Computed values

Formula & Space group & System & Functional & Remark & Result \\
\hline
WC & P-6m2 & WC-type, uniaxial compression along [0001], other stress components relaxed & RPBE & - & true compressive stress at 0.8% compression 6.99 GPa; true compressive stress at 2% compression 18.1 GPa; true compressive stress at 4% compression 38.0 GPa; true compressive stress at 6% compression 60.1 GPa; true compressive stress at 8% compression 84.1 GPa; true compressive stress at 10% compression 110.5 GPa \\
NbN & Fm-3m & compressed along the [110] axis, cell otherwise free to relax & r2SCAN & in r2SCAN the structure is unstable, or nearly so, even before it's strained & true compressive stress at 0.8% compression 1.85 GPa; true compressive stress at 2% compression 5.27 GPa; true compressive stress at 4% compression 11.4 GPa; true compressive stress at 5% compression 13.6 GPa; true compressive stress at 6% compression 15.1 GPa; true compressive stress at 6.5% compression 14.9 GPa \\
GaSb & F-43m & compressed along the [111] axis, cell otherwise free to relax & r2SCAN & past the first instability in r2SCAN & true compressive stress at 16% compression 14.6 GPa; true compressive stress at 18% compression 15.5 GPa; true compressive stress at 20% compression 15.1 GPa \\